Crystal & System & Theory & Remark & Log10 of the forward rate constant in s⁻¹ (200 °C) & Log10 of the forward rate constant in s⁻¹ (300 °C) & Log10 of the forward rate constant in s⁻¹ (400 °C) & Log10 of the backward rate constant in s⁻¹ (300 °C, per site at unit coverages) \\
\hline
conversion of the ring species cyclo[CH$_2$CH$_2$CH$_2$CH$_2$CH]* to cyclo[CH$_2$CH$_2$CH$_2$CHCH]* with release of H* onto Rh(100) & - & harmonic transition-state theory on r2SCAN+rVV10//rev-vdW-DF2 & the same calculation in rev-vdW-DF2 missed its lab check on barriers & 11.7 & 11.8 & 11.9 & 5.3 \\
HCOOH* dissociation to HCOO* and H* on the Ir(111) surface at a Cp precoverage of 1.9 nm⁻² & periodic surface cell of 1.61 square nanometres & harmonic transition-state theory on optB88-vdW//rev-vdW-DF2 & the same calculation in rev-vdW-DF2 missed its lab check on clean surfaces' barriers; the layer has a lower arrangement that the search missed & 12.5 & 12.5 & 12.6 & 6.3 \\